{"formula": "dissociative attachment of a free electron to PO2H (gas phase, products PO2⁻ and H)", "xc": "PBE0-D3(BJ)//ωB97X-D3(BJ)", "remark": "not checked against measurements", "E_th (thermochemical, 0 K) [eV]": 0.07}
{"formula": "gas-phase dissociative electron attachment e⁻ + NMe2Pr → CH3NCH2CH2CH3 + CH3⁻", "case": "parent molecule: N,N-dimethylpropylamine", "xc": "B2GP-PLYP-D3(BJ)//ωB97X-D3(BJ)", "remark": "not checked against measurements", "E_th (thermochemical, 0 K) [eV]": 3.22}
{"formula": "gas-phase dissociative ionization e⁻ + MoCp2(OMe)2 → MoCp2(OMe) + OCH3⁺ (rearranged) + 2 e⁻", "xc": "r²SCAN-D4//ωB97X-D3(BJ)", "remark": "not checked against measurements", "E_th (thermochemical, 0 K) [eV]": 9.80}
{"formula": "the gas-phase dissociative ionization e⁻ + IrCp(NMe3) → Ir(NMe3) + Cp⁺ + 2 e⁻", "xc": "ωB97M-V//ωB97X-D3(BJ)", "remark": "not checked against measurements", "E_th (thermochemical, 0 K) [eV]": 11.77}